{"compound": "hexagonal Ca3SbBO3", "space_group": "P6_3/mmc", "system": "point defect Vac_Ca, crystallographic site 4f, x/a = 1/3, y/b = 2/3, z/c = 0.61", "method": "r2SCAN with HSE06 band edges", "remark": "further charges may be stable", "unpaired electrons (charge -1)": 1, "unpaired electrons (charge -2)": 0.00}